Computed values

1. NaGaSe2 (I-42d): r2SCAN ρ 3.940 g cm⁻³, average nearest-neighbour interatomic distance 2.531 Å, a-axis length 6.635 Å, c-axis lattice parameter 9.599 Å, average Na-site bond length (4 nearest neighbors) 2.896 Å
2. Pd2Si (P4/nmm): r2SCAN ρ 9.137 g cm⁻³, average nearest-neighbour interatomic distance 2.355 Å, a-axis length 3.755 Å, c-axis lattice parameter 6.212 Å, first-shell ⟨d⟩ at the Pd site 2.669 Å [measured: Pd2Si (P-62m): density = 9.6 g/cm³]
3. Hf2CSn MAX phase: PBEsol ρ 11.94 g cm⁻³, average nearest-neighbour interatomic distance 2.459 Å, a-axis length 3.303 Å, c-axis lattice parameter 14.35 Å, average Hf-site bond length (3 nearest neighbors) 2.265 Å [measured: density = 11.8 g/cm³ (theoretical density from lattice parameters), a = 3.3, c = 14.4 Å]
4. NiPt (R-3m): r2SCAN ρ 15.85 g cm⁻³, average nearest-neighbour interatomic distance 2.517 Å, a-axis length 2.685 Å, c-axis lattice parameter 25.57 Å, average Ni-site bond length (12 nearest neighbors) 2.601 Å
5. monoclinic NaAgAu2Se2 (C2/m): r2SCAN ρ 7.090 g cm⁻³, average nearest-neighbour interatomic distance 2.544 Å, a-axis length 9.082 Å, lattice parameter b 7.249 Å, c-axis lattice parameter 4.889 Å, interaxial angle β in the conventional cell 96.51 deg
6. rhombohedral Hf2V3Co (R-3m): r2SCAN ρ 10.20 g cm⁻³, average nearest-neighbour interatomic distance 2.673 Å, a-axis length 5.095 Å, c-axis lattice parameter 12.36 Å, average Co-site bond length (12 nearest neighbors) 2.758 Å
7. tetragonal Pb5C4Ge (I-4): r2SCAN ρ 9.204 g cm⁻³, average nearest-neighbour interatomic distance 2.349 Å, a-axis length 8.691 Å, c-axis lattice parameter 5.525 Å, first-shell ⟨d⟩ at the Pb site 2.330 Å
8. hexagonal CaCN2 (P63/mmc): r2SCAN ρ 2.282 g cm⁻³, average nearest-neighbour interatomic distance 1.539 Å, a-axis length 3.688 Å, c-axis lattice parameter 9.894 Å, average Ca-site bond length (6 nearest neighbors) 2.466 Å [measured: CaCN2 (trigonal, R-3m): density = 2.29 g/cm³ (293 K)]
9. triclinic KHgBiBr3Cl3 (P1): r2SCAN ρ 4.222 g cm⁻³, average nearest-neighbour interatomic distance 2.717 Å, c-axis lattice parameter 7.312 Å, average K-site bond length (6 nearest neighbors) 3.249 Å
10. tetragonal CaYTiPt2 (I-4m2): r2SCAN ρ 8.200 g cm⁻³, average nearest-neighbour interatomic distance 2.822 Å, a-axis length 4.562 Å, c-axis lattice parameter 11.04 Å, average Y-site bond length (4 nearest neighbors) 2.705 Å
11. Ru7Al (Fmm2): r2SCAN ρ 11.25 g cm⁻³, average nearest-neighbour interatomic distance 2.629 Å, a-axis length 5.422 Å, lattice parameter b 8.559 Å, c-axis lattice parameter 9.346 Å, average Al-site bond length (12 nearest neighbors) 2.681 Å
12. rhombohedral Mg4SSe3 (R3m): r2SCAN ρ 2.998 g cm⁻³, average nearest-neighbour interatomic distance 2.525 Å, a-axis length 4.153 Å, c-axis lattice parameter 40.74 Å, average Mg-site bond length (4 nearest neighbors) 2.545 Å
13. LaSn2 (I41/amd): r2SCAN ρ 6.721 g cm⁻³, average nearest-neighbour interatomic distance 3.055 Å, a-axis length 4.446 Å, c-axis lattice parameter 18.82 Å, average Sn-site bond length (3 nearest neighbors) 2.873 Å
14. monoclinic NbS2 (C2/m): r2SCAN+D3(BJ) ρ 4.509 g cm⁻³, average nearest-neighbour interatomic distance 2.472 Å, a-axis length 5.841 Å, lattice parameter b 3.368 Å, c-axis lattice parameter 5.879 Å, interaxial angle β in the conventional cell 90.07 deg [measured: NbS2 (rhombohedral, R3m): density = 4.4 g/cm³ (298 K)]
15. cubic CaCu4In (F-43m), under uniaxial strain of +0.75% in the [001] direction: r2SCAN ρ 7.304 g cm⁻³, average nearest-neighbour interatomic distance 2.668 Å, minimum distance from Cu to its nearest neighbors 2.514 Å, maximum distance from Cu to its first-shell neighbors 2.560 Å, average lateral strain -0.243 %
16. monoclinic Pb4Te2BrCl3 (Cm): r2SCAN+rVV10 ρ 6.458 g cm⁻³, average nearest-neighbour interatomic distance 2.993 Å, a-axis length 18.91 Å, lattice parameter b 4.487 Å, c-axis lattice parameter 7.770 Å, interaxial angle β in the conventional cell 97.86 deg
17. rhombohedral GaAl5N5As (R3): r2SCAN ρ 3.975 g cm⁻³, average nearest-neighbour interatomic distance 1.950 Å, a-axis length 5.654 Å, c-axis lattice parameter 15.83 Å, average As-site bond length (4 nearest neighbors) 2.287 Å
18. trigonal AlCd (P-3m1), SL with (m, n) = (4, 4): PBEsol ρ 6.082 g cm⁻³, average nearest-neighbour interatomic distance 2.880 Å, a-axis length 2.890 Å, c-axis lattice parameter 21.05 Å, average bond length from Cd to its 12 closest atoms 3.090 Å, average bond length from Al to its 12 closest atoms 2.918 Å
19. tetragonal Mg2SeS (P-4m2), SL with (m, n) = (3, 3): r2SCAN ρ 2.726 g cm⁻³, average nearest-neighbour interatomic distance 2.502 Å, a-axis length 4.105 Å, c-axis lattice parameter 17.32 Å, average bond length from Se to its 4 closest atoms 2.557 Å, average bond length from S to its 4 closest atoms 2.463 Å
20. tetragonal YZrPt (P4/nmm): r2SCAN ρ 8.552 g cm⁻³, average nearest-neighbour interatomic distance 2.745 Å, a-axis length 4.655 Å, c-axis lattice parameter 6.724 Å, average Zr-site bond length (4 nearest neighbors) 2.707 Å
21. monoclinic TaTiGe2Si2 (C2): r2SCAN ρ 7.916 g cm⁻³, average nearest-neighbour interatomic distance 2.575 Å, a-axis length 4.893 Å, lattice parameter b 8.485 Å, c-axis lattice parameter 4.981 Å, interaxial angle β in the conventional cell 119.2 deg
22. AgLaYAl (F-43m): r2SCAN ρ 5.726 g cm⁻³, average nearest-neighbour interatomic distance 3.245 Å, a-axis length 7.493 Å, average Ag-site bond length (8 nearest neighbors) 3.245 Å
23. orthorhombic Ba2Ni2SnSbGe4 (Amm2): r2SCAN ρ 6.905 g cm⁻³, average nearest-neighbour interatomic distance 2.684 Å, a-axis length 6.563 Å, lattice parameter b 6.549 Å, c-axis lattice parameter 10.33 Å, average Ni-site bond length (5 nearest neighbors) 2.498 Å
24. tetragonal HfTiSi (I4/mmm): r2SCAN ρ 8.251 g cm⁻³, average nearest-neighbour interatomic distance 2.689 Å, a-axis length 3.746 Å, c-axis lattice parameter 14.60 Å, average Hf-site bond length (5 nearest neighbors) 2.745 Å